* reactant-side complex (gas-phase ligand exchange, ScCl₃ + Si₂H₆ → ScHCl₂ + SiH₃SiH₂Cl), S = 0: ωB97X-D3(BJ) S − S(separated reactants) at 298 K and 1 bar -139.7 J/(mol K), r(Sc–Si) for the extra bond linking the two reactants 3.16 angstrom, Mayer bond order of the extra scandium–silicon bond connecting the two reactant fragments 0.20, Hirshfeld group charge Q of the atoms originating from the first reactant -0.17 e
* reactant complex of the gas-phase reaction Si(CH3)3(N(CH3)2) + Si(OH)2(OSiH3)2 → Si(CH3)3(OSi(OH)(OSiH3)2) + HN(CH3)2, singlet; second reactant: a molecular model of a geminal silanol; surface modeled: silica: ωB97X-D3(BJ) S − S(separated reactants) at 298 K and 1 bar -199.2 J/(mol K), Hirshfeld group charge Q of the atoms originating from the first reactant 0.16 e
* the reactant complex of the gas-phase abstraction Ga(C2H5)3 + H → Ga(C2H4)(C2H5)2 + H2, doublet: ωB97X-D3(BJ) S − S(separated reactants) at 298 K and 1 bar -88.6 J/(mol K), r(Ga–H) for the extra bond linking the two reactants 1.59 angstrom, Mayer bond order of the extra gallium–hydrogen bond connecting the two reactant fragments 0.95, Hirshfeld group charge Q of the atoms originating from the first reactant 0.16 e, excess of spin-up over spin-down electrons on the first reactant's atoms 0.98
* reactant-side complex (gas-phase addition, WO₂Cl₂ + NH₃ → WO(NH₂)(OH)Cl₂), S = 0: ωB97X-D3(BJ) S − S(separated reactants) at 298 K and 1 bar -144.5 J/(mol K), Hirshfeld group charge Q of the atoms originating from the first reactant -0.32 e
* the product complex of the gas-phase abstraction TaI5 + H → TaI4 + HI, doublet: ωB97X-D3(BJ) S − S(separated reactants) at 298 K and 1 bar -77.6 J/(mol K), Hirshfeld group charge Q of the atoms originating from the first reactant -0.08 e, excess of spin-up over spin-down electrons on the first reactant's atoms 1.00
* pre-reaction complex of the gas-phase protolysis Al(CH₃)₂Cl + HCOOH → Al(HCOO)(CH₃)₂ + HCl, S = 0: ωB97X-D3(BJ) S − S(separated reactants) at 298 K and 1 bar -174.3 J/(mol K), Hirshfeld group charge Q of the atoms originating from the first reactant -0.20 e
* reactant complex of the gas-phase reaction Hf(CH3O)3Cp + HOSiH2OSiH2OH → Hf(OSiH2OSiH2OH)(CH3O)2Cp + CH3OH, singlet; path: direct proton transfer from the second OH; second reactant: a molecular model of a pair of neighbouring silanols; surface modeled: silica: ωB97X-D3(BJ) S − S(separated reactants) at 298 K and 1 bar -254.1 J/(mol K), r(O–Si) for the extra bond linking the two reactants 1.97 angstrom, Mayer bond order of the extra oxygen–silicon bond connecting the two reactant fragments 0.51, Hirshfeld group charge Q of the atoms originating from the first reactant 0.15 e
* reactant complex of the gas-phase reaction RuCp2 + SiH(OSiH3)3 → RuHCp + Si(OSiH3)3(cyclo[CHCHCHCHCH]), singlet; second reactant: a molecular model of a hydride; surface modeled: silica: ωB97X-D3(BJ) S − S(separated reactants) at 298 K and 1 bar -182.2 J/(mol K), r(Ru–Si) for the extra bond linking the two reactants 2.33 angstrom, Mayer bond order of the extra ruthenium–silicon bond connecting the two reactant fragments 0.71, Hirshfeld group charge Q of the atoms originating from the first reactant 0.28 e
* pre-reactive complex in the gas-phase reaction of MoOF₄ with HOSiH₂OSiH₂OH to give MoO(OSiH₂OSiH₂OH)F₃ and HF, singlet; path: proton relay through the neighboring OH; second reactant: a molecular model of a pair of neighbouring silanols; surface modeled: silica: ωB97X-D3(BJ) S − S(separated reactants) at 298 K and 1 bar -176.4 J/(mol K), Hirshfeld group charge Q of the atoms originating from the first reactant -0.07 e
* entrance-channel complex of the gas-phase ScCl₃ + SiH₃N(CH₃)₂ → Sc(N(CH₃)₂)Cl₂ + SiH₃Cl exchange reaction, S = 0: ωB97X-D3(BJ) S − S(separated reactants) at 298 K and 1 bar -172.6 J/(mol K), Hirshfeld group charge Q of the atoms originating from the first reactant -0.33 e
* silylation intermediate (Rh(CH₂CHCH₂)(CO)₂ + Si₂H₆ → Rh(SiH₃)(CO)₂ + SiH₃CH₂CHCH₂, gas phase), singlet, containing the reactant's Rh–C bond and the product's Rh–Si bond but no other reacting bond: ωB97X-D3(BJ) S − S(separated reactants) at 298 K and 1 bar -175.2 J/(mol K), r(Rh–Si) for the extra bond linking the two reactants 2.38 angstrom, Mayer bond order of the extra rhodium–silicon bond connecting the two reactant fragments 0.77, Hirshfeld group charge Q of the atoms originating from the first reactant 0.25 e
* pre-reactive complex in the gas-phase reaction of Al(CH₃)₃ with SiH(NH₂)₃ to give AlH(CH₃)₂ and Si(CH₃)(NH₂)₃, singlet; second reactant: a molecular model of a hydride on nitride; surface modeled: silicon nitride: ωB97X-D3(BJ) S − S(separated reactants) at 298 K and 1 bar -177.2 J/(mol K), r(Al–N) for the extra bond linking the two reactants 2.07 angstrom, Mayer bond order of the extra aluminum–nitrogen bond connecting the two reactant fragments 0.49, Hirshfeld group charge Q of the atoms originating from the first reactant -0.30 e
* reactant complex of the gas-phase reaction Si(OCH3)3(CH2CH2CH3) + Si(O)(OSiH3)2 → Si(OCH3)(OSiH3)2(OSi(OCH3)2(CH2CH2CH3)), singlet; second reactant: a molecular model of a silanone, which is an Si=O; surface modeled: silica: ωB97X-D3(BJ) S − S(separated reactants) at 298 K and 1 bar -202.9 J/(mol K), Hirshfeld group charge Q of the atoms originating from the first reactant 0.33 e
* the reactant complex of the gas-phase reaction Al(CH3CH(CH3)O)(CH3)2 + HOSiH2OSiH2OH → Al(OSiH2OSiH2OH)(CH3)2 + CH3CH(CH3)OH, singlet; path: proton relay through the neighboring OH; second reactant: a molecular model of a pair of neighbouring silanols; surface modeled: silica: ωB97X-D3(BJ) S − S(separated reactants) at 298 K and 1 bar -222.1 J/(mol K), Hirshfeld group charge Q of the atoms originating from the first reactant -0.12 e
* pre-reaction complex of the gas-phase protolysis AlF₃ + N₂H₄ → Al(NH₂NH)F₂ + HF, S = 0: ωB97X-D3(BJ) S − S(separated reactants) at 298 K and 1 bar -145.5 J/(mol K), Hirshfeld group charge Q of the atoms originating from the first reactant -0.35 e
* product complex of the gas-phase ligand exchange Nb((CH3)3CN)(N(CH3)2)3 + Al(CH3)3 → Nb((CH3)3CN)(N(CH3)2)2(CH3) + Al(N(CH3)2)(CH3)2, S = 0: ωB97X-D3(BJ) S − S(separated reactants) at 298 K and 1 bar -230.3 J/(mol K), r(N–Al) for the extra bond linking the two reactants 1.93 angstrom, Mayer bond order of the extra nitrogen–aluminum bond connecting the two reactant fragments 0.58, Hirshfeld group charge Q of the atoms originating from the first reactant 0.29 e
* reactant complex of the gas-phase reaction MoO2Br2 + Si(OCH3)(OSiH3)3 → MoO2(OSi(OSiH3)3)Br + CH3Br, singlet; second reactant: a molecular model of a methoxy group; surface modeled: silica: ωB97X-D3(BJ) S − S(separated reactants) at 298 K and 1 bar -220.4 J/(mol K), Hirshfeld group charge Q of the atoms originating from the first reactant -0.01 e
* silylation intermediate (PtCl₂(CO)₂ + SiH₄ → Pt(SiH₃)Cl(CO)₂ + HCl, gas phase), singlet, containing the reactant's Pt–Cl bond and the product's Pt–Si bond but no other reacting bond: ωB97X-D3(BJ) S − S(separated reactants) at 298 K and 1 bar -121.7 J/(mol K), r(Pt–H) for the extra bond linking the two reactants 1.56 angstrom, Mayer bond order of the extra platinum–hydrogen bond connecting the two reactant fragments 0.79, Hirshfeld group charge Q of the atoms originating from the first reactant 0.03 e
* reactant complex of the gas-phase abstraction Ir(acac)(CO)2 + H → Ir(CH3C(O)CHC(CH2)O)(CO)2 + H2, doublet; acac: acetylacetonate: ωB97X-D3(BJ) S − S(separated reactants) at 298 K and 1 bar -94.8 J/(mol K), r(Ir–H) for the extra bond linking the two reactants 1.64 angstrom, Mayer bond order of the extra iridium–hydrogen bond connecting the two reactant fragments 0.83, Hirshfeld group charge Q of the atoms originating from the first reactant 0.08 e, excess of spin-up over spin-down electrons on the first reactant's atoms 0.83
* product complex of the gas-phase oxygen transfer CrO2Cl2 + CO → CrOCl2 + CO2, S = 0: ωB97X-D3(BJ) (remark: spin-contaminated) S − S(separated reactants) at 298 K and 1 bar -112.5 J/(mol K), O–O distance (additional bond between the reactants) 2.32 angstrom, MBO(O–O) for the extra bond between the two reactants 0.21, Hirshfeld group charge Q of the atoms originating from the first reactant -0.30 e, magnitude of the net spin population on the first reactant's atoms 0.00
* the reactant complex of the gas-phase reaction RuCp2 + C6H5OH → Ru(OC6H5)Cp + CpH, singlet; second reactant: a molecular model of a phenolic hydroxyl; surface modeled: an oxidised carbon mask, or a resist: ωB97X-D3(BJ) S − S(separated reactants) at 298 K and 1 bar -154.0 J/(mol K), Hirshfeld group charge Q of the atoms originating from the first reactant 0.06 e
* the reactant complex of the gas-phase protolysis Ir(EtCp)(chd) + HCOOH → Ir(HCOO)(chd) + EtCpH, singlet; EtCpH: 1-ethylcyclopentadiene, chd: 1,3-cyclohexadiene: ωB97X-D3(BJ) S − S(separated reactants) at 298 K and 1 bar -154.9 J/(mol K), Hirshfeld group charge Q of the atoms originating from the first reactant 0.06 e
* the reactant complex of the gas-phase reaction Hf(CH3)2Cp2 + SiF(OH)(OSiH3)2 → Hf(OSiF(OSiH3)2)(CH3)Cp2 + CH4, singlet; second reactant: a molecular model of a silanol beside a fluoride; surface modeled: silica: ωB97X-D3(BJ) S − S(separated reactants) at 298 K and 1 bar -189.7 J/(mol K), Hirshfeld group charge Q of the atoms originating from the first reactant 0.04 e
* intermediate in the gas-phase ligand metathesis ZrF₄ + Al(CH₃)₃ → Zr(CH₃)F₃ + Al(CH₃)₂F, spin singlet, original and newly formed bonds coexisting: ωB97X-D3(BJ) S − S(separated reactants) at 298 K and 1 bar -172.8 J/(mol K), r(Zr–Al) for the extra bond linking the two reactants 2.72 angstrom, Mayer bond order of the extra zirconium–aluminum bond connecting the two reactant fragments 0.14, r(Zr–C) for the extra bond linking the two reactants 2.62 angstrom, Mayer bond order of the extra zirconium–carbon bond connecting the two reactant fragments 0.33, Hirshfeld group charge Q of the atoms originating from the first reactant -0.19 e